First-principles data

Formula  Space group  System  Functional  Remark  Result
amorphous In-Zn oxide (In:Zn = 5:1)  -  O atom (bonded to 4 In; 3.85 Å from the defect) at interstitial H (charge -1; as a hydroxyl; nearest metals Zn at 2.2 Å, In at 2.4 Å, In at 2.5 Å, In at 2.7 Å and In at 3.1 Å)  LAK on r2SCAN geometries  such values missed their lab check; a learned potential made the glass; the structure isn't a minimum in HSE06; it may ionize in a larger cell; metals trap two of the electrons, and in HSE06 such forms are almost never as stable as charge +1; includes a lasting rearrangement of the glass  C_Q(¹⁷O) -2.63 MHz
vitreous Hf2Si2O5N2  -  reaction Si-N + HCl → Si-Cl + H-N of one molecule with one Si-N bond, for the bond with the lowest-energy transition state found  r2SCAN on r2SCAN+rVV10 geometries  barely checked against measurements; a learned potential made the glass; probably about 0.2 eV too low, to judge by coupled cluster on molecules; the search is unsure in glasses with a metal; the molecule may have easier ways to react; the attacked bond doesn't fully break; includes the molecule's move from another atom, where it may react more easily  barrier to reaction from the molecule's energetically most favourable state beside the bond 0.55 eV
hydroxylated α-cristobalite SiO2(101) (single silanols, 4.9 OH/nm²)  -  O atom (in a molecule with no bond to the surface; bonded to C and Si; accepting an H bond from O; one of 2 alike) of intact adsorbed SiMe2(OMe)2, θ = 0.61 nm⁻²  r2SCAN+rVV10  -  interatomic distance between bonded O and C atoms 1.43 angstrom; interatomic distance between bonded O and Si atoms 1.65 angstrom; r(H···A) as hydrogen-bond acceptor from O–H 1.78 angstrom; height above the topmost non-hydrogen atom of the adsorbate-free surface 1.4 angstrom
gaseous Fe(OAc)3⁺  -  triplet, cation of: tris(acetato)iron  r2SCAN-D4//ωB97X-D3(BJ)  the quintet is spin-contaminated, so the true gap may differ much  change in electronic energy from triplet to quintet 1.10 eV
Rh(Me-amd)(CO)2 adsorbed on Rh(111) precovered with 10.2 Si per nm²  -  1.57 nm² cell, Me-amd: N,N'-dimethylacetamidinate  RPBE//rev-vdW-DF2  the same calculation in rev-vdW-DF2 missed its lab check on clean surfaces; the surface itself rearranges  ΔE_ads (negative for stable adsorption) -1.77 eV
hydroxylated anatase TiO2(001) slab with 4.7 terminally bound OH per nm² of surface  -  surface Ti atom (bonded to 4 O, and to O of the adsorbate; 1.5 Å below the adsorbate-free surface's top heavy atom) beside the adsorbed product of the step OH* + tBuOH → OtBu* + H2O, θ = 0.78 nm⁻²  r2SCAN ΔSCF on r2SCAN+rVV10 geometries  the real surface's full reconstruction is left out; the product may have lower forms; less sure for a transition metal in a compound  EB(Ti 2p3/2) − EB(substrate Ti 2p3/2) -0.37 eV; initial-state contribution to the Ti 2p3/2 core-level shift relative to the substrate peak -0.58 eV; screening component of the substrate-referenced titanium 2p3/2 binding-energy shift 0.21 eV
amorphous mixed oxide of indium, gallium and zinc in the atomic proportions 10:1:1  -  60 In atoms, pristine, quenched model 5  r2SCAN with semicore states  such values missed their lab check, which had only other elements; a learned potential made the glass  mean absolute C_Q(¹¹⁵In) (all sites) 215 MHz; mean absolute ¹¹⁵In C_Q of the 31 InO5 sites 232 MHz; mean absolute ¹¹⁵In C_Q of the 29 InO6 sites 196 MHz
BSG oxide with a 4:15 B-to-Si atomic ratio (simulation cell Si30B8O72)  -  reaction B-O + H2 → B-H + H-O of one molecule with one B-O bond, at a single typical bond 1.36 Å long, where the attacked boron has 3 B–O bonds and the leaving oxygen has 1 O–B and 1 O–Si bonds 125° apart  r2SCAN on r2SCAN+rVV10 geometries  not checked against measurements; the glass is a bond-switching model  insertion energy of the intact molecule from the gas phase to a site beside the bond in the empty glass -0.04 eV
InAlP2 in the P-4m2 structure with 12.5% Ge occupancy of the In sublattice (1.4×10²¹ cm⁻³)  -  neutral dopants periodically arranged in the ordered alloy, cell fixed to the undoped r2SCAN one, site point group -42m  r2SCAN meta-GGA  not checked against measurements  average Ge nearest-neighbor distance 2.461 angstrom; Ge displacement from the substitutional site 0.00 angstrom; total spin moment per impurity 0.89 Bohr magnetons; mean radius R1 of the replaced atom's first coordination shell in the dopant-free host 2.538 angstrom
the reaction SiHCl3* → SiCl3* + H* on Si-terminated Mo3Si(110) precovered with 3.0 CO per nm²  -  1.35 nm² cell  optB88-vdW//rev-vdW-DF2  the same calculation in rev-vdW-DF2 missed its lab check on clean surfaces' barriers; the clean surface's value is doubtful  ΔΔE_TS (covered − clean, each vs. gas phase) 0.02 eV
the reactant complex of the gas-phase protolysis RuCl2(CO)3 + N2H4 → Ru(NH2NH)Cl(CO)3 + HCl  -  singlet  PBE0-D3(BJ)//ωB97X-D3(BJ)  not checked against measurements  ΔH(298 K) relative to separated reactants -170.2 kJ mol⁻¹
aqueous-phase scission of the titanium–oxygen bond in Ti(OH)3-OTi(OH)3 (a molecular model for TiO2) by the F⁻ ion  -  4 additional explicit waters, etchant concentration 1 mol/L, via initial coordination of the entering group to the metal  PBE0-D3(BJ)/SMD//B3LYP-D4  this method missed its lab check; the change with temperature is unreliable; the metal has fewer neighbors than in many solids, so may react far more easily than its film; the metal may hold too few waters; ωB97M-V's barriers on metals are below measured ones; forms with a further bridge, which can be much lower, were left out  log10 of the per-bond transition state theory rate in s⁻¹ at 80 °C in 1 M etchant 5.6
the transition state of the gas-phase protolysis SnHCl3 + H2 → SnH2Cl2 + HCl  -  singlet path  ωB97X-D3(BJ)  -  length of the forming H–Cl bond 1.64 angstrom; Mayer bond order (MBO) of the H–Cl bond being formed 0.36
beta-Ga2O3  C2/m  Be on Ga's site next to interstitial Li, charge +1, spin 1/2, on the Ga site with 4 O at a mean 1.84 Å, about Cs symmetry, nucleus: Ga with 4 O at 1.82 to 1.89 Å, 4.25 Å from the atom with the most spin, mean of 2 alike  HSE06 hybrid DFT  the isotropic part lacks core polarization  isotropic hf interaction constant a of ⁶⁹Ga -6.14 MHz; ⁶⁹Ga anisotropic hyperfine parameter b (A∥ = a + 2b) 1.04 MHz
the aqueous conversion of [Cr(C2H8NO)(OH)(H2O)4]³⁺ (octahedral, quartet, ligand bound by 1 alcohol OH, protonated at amine N and coordinated alcohol O) to [Cr(C2H7NO)(H2O)4]³⁺ (octahedral, quartet, ligand bound by 1 alcohol OH and 1 amine N, protonated at coordinated alcohol O)  -  balanced by liquid water; ligand, in any protonation state: ethanolamine  PBE0-D3(BJ)/SMD//B3LYP-D4 with no outer waters  not checked against measurements  standard free energy change ΔG° at 25 °C 1.7 kJ mol⁻¹
hydrogen-passivated (2×1) reconstruction of the germanium (001) surface, outside the reaction site  -  reaction SnCl3* + H* → SnCl2* + HCl(g) (elimination from an adsorbed fragment; the group's Cl leaves with the other site's H) at the two atoms of one dimer (Ge-SnCl3 and Ge-H), in-plane supercell area 2.56 nm²  HSE06-D3(BJ)//r2SCAN+rVV10  not checked against measurements; no saddle was found; the path's product lies well above the lowest; the surface rearranged as it relaxed  activation barrier 2.22 eV
the reaction HCO* → CH* + O* on Si-terminated ZrSi2(021) (axes c < a < b)  -  -  rev-vdW-DF2  not checked against measurements  reaction energy for separately adsorbed reactants and products -1.98 eV
hydroxylated alpha-phase Al2O3 (0001) with 15.3 × 10¹⁴ bridging OH groups per cm²  -  surface O atom (bonded to 2 Al, and to W of the adsorbate; accepting an H bond from O; level with the adsorbate-free surface's top heavy atom) beside the adsorbed product of the step O-WCl4* + H2O → O-WCl3(OH)* + HCl (earlier: WCl5 binds at O-H and loses Cl as HCl), θ = 0.73 nm⁻²  r2SCAN+rVV10  the product may have lower forms  smallest bond length d(O–Al) 1.86 angstrom; largest bond length d(O–Al) 1.97 angstrom; distance from surface O to the bonded W atom of the adsorbate 1.89 angstrom; r(H···A) as hydrogen-bond acceptor from O–H 2.23 angstrom
one B atom on isolated single-layer h-BN with a tetravacancy of one N and its three neighbours, functionalized with 6 H atoms, one on each rim atom  -  -  RPBE-D3(0) on r2SCAN+rVV10 geometries  barely checked against measurements; a lower state that displaces an atom of the sheet isn't counted  adsorption energy at the most favorable site (isolated-atom reference, positive if exothermic) 2.41 eV; energy relative to an adatom on the pristine sheet, at its deepest site -1.84 eV
β-phase Si3N4 (0001) surface with areal densities of 6.0 NH2/nm² and 6.0 NH/nm²  -  band of the C-H stretch of CH2 bonded to two C (the higher in wavenumber of 2 such; one mode per cell) at the reacting site after the step Ru(chd)(CO)3 → Ru(chd)(CO)2* + CO (chd = 1,3-cyclohexadiene), 1.5 nm² per periodic cell  rev-vdW-DF2  not checked against measurements; the product may have lower forms  per-cell infrared absorption intensity for light polarized normal to the surface 8.9 km/mol
gaseous GeCl2(CO)  -  name: carbonyldichlorogermanium  B2GP-PLYP-D3(BJ)//ωB97X-D3(BJ)  not checked against measurements  EA_ad (anion is a loosely bound fragment complex) 1.38 eV; VDE of the anion (dissociated into weakly bound fragments) 1.68 eV
amorphous gallium-zinc oxide (5:1 Ga:Zn)  -  O atom (bonded to 3 Ga; 2.56 Å from the defect) at an O vacancy with one H 2.2 Å away (charge -1; as H on metal; the missing O was bonded to 2 Ga and 1 Zn; the metals nearest to the vacant site are Ga at 1.6 Å, Ga at 1.7 Å, Zn at 2.4 Å, Ga at 3.0 Å and Ga at 3.1 Å)  HSE06 on r2SCAN geometries  such values missed their lab check; a learned potential made the glass; metals trap two of the electrons  C_Q(¹⁷O) 4.89 MHz
Co (cobalt)  P6_3/mmc  F interstitial (F(i)), spin-polarized FM, ground-state site, F chemical potential from the isolated F2 molecule  r2SCAN on rescaled RPBE geometries  not checked against measurements; this functional tends to overestimate metals' moments  dissolution energy neglecting zero-point vibrations 0.97 eV; dissolution energy with RPBE zero-point correction 1.01 eV
gas-phase protonolysis WOCl4 + HN(CH3)2 → WO(N(CH3)2)Cl3 + HCl  -  -  PBE0-D3(BJ)//ωB97X-D3(BJ)  the same calculation in ωB97M-V missed its lab check on activation energies  activation enthalpy at 298 K relative to the separated reactants on the singlet surface 19.7 kJ mol⁻¹
amorphous In-Ga oxide (In:Ga = 1:5)  -  O atom (of a hydroxyl; neighbours Ga at 2.00 Å (which has 5 O), In at 2.23 Å (6 O), Ga at 2.26 Å (6 O); H at 0.981 Å; 0.98 Å from the defect) at interstitial H (charge +1; as a hydroxyl; nearest metals Ga at 2.4 Å, Ga at 2.6 Å, Ga at 2.7 Å, In at 2.8 Å and In at 2.9 Å)  r2SCAN ΔSCF  a learned potential made the glass; without the cell's charged background, about 0.2 eV higher per unit of positive charge  EB(O 1s) − ⟨EB(O 1s, defect-free film)⟩ 1.16 eV
zincite (zinc oxide)  -  pair made of substitutional S on the O site and an O vacancy defect (S(O)–Vac(O)), charge +1, spin 1/2, about Cs symmetry, nucleus: Zn with 3 O at 1.93 to 1.94 Å, 3.07 Å from the atom with the most spin, mean of 2 alike  HSE06 hybrid DFT  this charge is never the stable one  eQV_zz/h (⁶⁷Zn) 41.5 MHz; asymmetry parameter of the electric-field-gradient (EFG) tensor 0.09; local spin population from Voronoi analysis 0.170 electrons; net s-electron spin within the atom's projector augmented-wave sphere 0.019 electrons; p contribution to the site's PAW-sphere spin magnetisation 0.029 electrons; Nd↑ − Nd↓ in the atom's PAW sphere 0.008 electrons
adsorbate-free Pt(111)  -  N atom (bonded to 3 H, and to Pt of the surface) of intact adsorbed NH3, θ = 0.94 nm⁻²  RPBE ΔSCF on r2SCAN+rVV10 geometries  not checked against measurements  EB(N 1s) + Φ(adsorbate-free surface) − EB(N 1s of N bonded to 3 H in gas-phase NH3) 0.11 eV
C on Si's site near the interface of nitrided SiO2 on the polar faces of 4H-SiC  -  0.7 Å into the 4H-SiC from interface 1, the Si face, (0001), of 4H-SiC against nitrided SiO2, at a site bonded to 3 C + 1 N  HSE06 hybrid DFT  one site in one model; this method missed its lab check  Et − Ev (0/-2), a-SiO2 5.67 eV; energy from the 0/-2 transition level up to the amorphous SiO2 CBM 1.80 eV
amorphous In-Ga oxide (In:Ga = 1:2)  -  O atom (bonded to 3 Ga; 3.97 Å from the defect) at interstitial H (charge +1; as a hydroxyl; nearest metals Ga at 2.4 Å, Ga at 2.4 Å, Ga at 3.0 Å, Ga at 3.1 Å and In at 3.4 Å)  HSE06 on r2SCAN geometries  such values missed their lab check; a learned potential made the glass  C_Q(¹⁷O) 5.54 MHz
CuAl2 (copper dialuminide)  I4/mcm  C16 phase, pure shear stress on the (011) plane in the [11-1] direction  r2SCAN meta-GGA  this method missed its lab check  theoretical shear strength at the first true-stress peak 8.81 GPa; normalized ideal shear strength τ_max/G 0.157
SiO2 on Si0.75Ge0.25(001) with the in-plane lattice parameter of the Si0.75Ge0.25 fixed to that of Si  -  Si dangling bond (backed by two Si and one Ge, a model of the Pb1 centre) near the interface, 1.0 Å into the Si0.75Ge0.25 from interface 1, total charge 0, reaction: Si-H → bare Si + H on a nearby anion  HSE06 + transition-state theory with a kT/h prefactor  one path at one site in one model; this method missed its lab check  log10 of the ZPE-corrected forward rate constant in s⁻¹ at 125 °C -21.9; log10 of the ZPE-corrected forward rate constant in s⁻¹ at 400 °C -7.4; base-10 logarithm of the reverse rate constant (s⁻¹) including zero-point energy at 125 °C 9.9; base-10 logarithm of the reverse rate constant (s⁻¹) including zero-point energy at 400 °C 11.3
a single Nb adatom at an A step (with a square microfacet) of Cu(111)  -  -  DFT (PBEsol)  the same calculation in r2SCAN+rVV10 missed its lab check on barriers; the adatom is metastable, as it's lower once it enters or rearranges the surface  Ea for hopping on the upper terrace 0.048 eV; edge-diffusion activation barrier at the lower step edge (hop mechanism) 0.295 eV; step-down diffusion barrier via the hopping mechanism, relative to the upper-edge site 1.063 eV; ESB for a descending hop (descent transition state relative to terrace transition state) 1.016 eV; activation energy for step descent via the exchange mechanism, starting at the upper edge 0.123 eV; Ehrlich–Schwöbel barrier via atomic exchange (saddle-point energy at the step minus that on the terrace) 0.075 eV